Calculated properties

1. cubic Laves phase Al2Ca, germanium incorporated on the aluminum sublattice, on 1 of 16 sublattice sites: r2SCAN density of states within about 0.4 eV of the Fermi level 0.442 states/eV per atom
2. trigonal AlGa3In2N6 [P3m1], titanium incorporated on the aluminum sublattice, on 1 of 4 sublattice sites: PBE theoretical widest gap near the Fermi level 0.439 eV, theoretical gap between filled and empty levels 0.000 eV
3. monoclinic ordered PbS0.5Se0.25Te0.25 [C2/m]: PBEsol theoretical band gap 0.32 eV
4. trigonal GaN6Sc2Y3 [P3m1], neutral scandium-on-yttrium antisite defect (site 3 of 3), 36-atom supercell: PBE theoretical widest gap near the Fermi level 0.350 eV, theoretical gap between filled and empty levels 0.350 eV
5. D019 MoRh3 [P6_3/mmc], neutral rhodium monovacancy, 24-atom supercell: PBE density of states within about 0.4 eV of the Fermi level 0.855 states/eV per atom
6. C49-Si2Ti(100) slab, film 7.0 angstroms in thickness: PET-OMAD-S (machine-learned potential) surface energy 2.10 J/m2
7. trigonal ClFLi2(11-20) slab [P3m1], film 10.7 angstroms in thickness: r2SCAN0+D4 theoretical smallest direct gap 8.019 eV
8. trigonal Mg2O3Zn [P-3m1], nitrogen incorporated on the oxygen sublattice (next to 1 Mg and 4 Zn), 16.7% N doping: PBE (remark: doubtful: the moment doesn't fit the electron count, so bands are partly filled on this k-mesh) net spin moment of the cell 0.712 μB, largest spin moment on one atom 0.301 μB
9. CdZn4Te5 [I-4m2], (100) surface, 4.4 Å film: PBEsol ionization energy 5.37 eV
10. NiAs-type CrSb(10-10) slab, film 7.0 angstroms in thickness: PBEsol net moment 1.51 μB/atom
11. Sb2S3 [C2/m], sheet, 2 layers: PBE+D3(BJ) ionization energy 5.85 eV
12. monoclinic Mg5O6Zn(100) slab [C2/m], film 19.0 angstroms in thickness: PBEsol surface energy 1.00 J/m2
13. alpha-H2Yb(110) slab, film 4.4 angstroms in thickness: PBEsol surface energy 0.97 J/m2
14. WZ AsGa(11-20) slab, film 6.0 angstroms in thickness: PBE+D4 ionization energy 5.16 eV; vs lab value: AsGa (F-43m): ionisation energy = 5.56 eV
15. trigonal C2PbSi [P3m1]: PBEsol (remark: doubtful) static permittivity 14.9
16. ferroelectric orthorhombic O2Zr(100) slab, film 13.1 angstroms in thickness: r2SCAN0 electron affinity 2.80 eV; vs lab value: O2Zr (phase not stated): electron affinity = 2.4 eV
17. trigonal CNNb2 [P-3m1], neutral interstitial nitrogen, 36-atom supercell: PBEsol density of states within about 0.4 eV of the Fermi level 0.382 states/eV per atom
18. TiHfCN [R-3m]: PBEsol volume 10.8 Å³/atom
19. trigonal GeSi3Sn2(11-20) slab [P3m1], 6.3 Å slab, dangling bonds saturated with H: PBE distance between the film's outermost nuclei other than H 4.376 Å, shortest distance between two atoms other than H 2.380 Å
20. Co, thin film exposing the (0001) face, slab thickness of about 14 Å: revPBE work function 4.81 eV
21. GaAlB2N4 [Cm]: PBEsol lattice constant a 10.51 Å, lattice constant b 2.827 Å, lattice constant c 5.015 Å
22. TaVC [P3m1]: PBEsol density of states within about 0.2 eV of the Fermi level 0.388 states/eV per atom, shear modulus (Hill average) 128.6 GPa, Young's modulus (Hill average) 329.4 GPa, elastic constant C11 473.2 GPa, elastic constant C12 150.6 GPa, elastic constant C13 131.3 GPa
23. NaBiS2, (11-20) film, about 8 Å thick ({110} on the underlying cubic axes), with Y for the outermost Bi: PBE electron affinity 2.32 eV
24. alumotantite (AlO4Ta), (010) facet, film 16.9 angstroms in thickness: SevenNet-0 (machine-learned potential) surface energy 1.13 J/m2